Simulation summary

Ti₅Zr (P6̄2m, hexagonal), (101̄0) face, 8.9 Å slab / PBEsol / calculated band gap: 0.00 eV